Calculated properties

Calculations on an excess helium atom in a-WN (mean over cells, without zero-point energy) with r2SCAN meta-GGA (remark: not checked against measurements; for H in metallic glasses such barriers are mostly above the measured ones; a learned potential made the glass) yield a permeation activation energy E_perm per helium atom, from the gas phase of 3.71 eV and an activation energy for diffusion of 2.96 eV.